First-principles data

Crystal  Symmetry  Theory  Theoretical band gap [eV]
MgSc₂SiN₄  #121  r2SCAN  2.92